Simulation summary

An In atom (bonded to 6 O; to 5 O without the defect; 3.65 Å from the defect) at an O vacancy (charge +2; the missing O was bonded to 4 In; nearest metals In at 1.8 Å, In at 2.4 Å, In at 2.9 Å, In at 3.0 Å and Zn at 3.2 Å) in amorphous In-Zn mixed oxide with a molar In-to-Zn ratio of 5:1 was studied in LAK on r2SCAN geometries (remark: such values missed their lab check, which had only other elements; a learned potential made the glass), where its quadrupole coupling C_Q of ¹¹⁵In equals -251 MHz.
A freestanding (110) thin film (t = 1.86 nm) of cubic RuSi (Pm-3m, #221) (9 atomic layers) was studied in PBEsol on rescaled r2SCAN geometries (remark: this method missed its lab check on elements' work functions), where its work function equals 5.03 eV.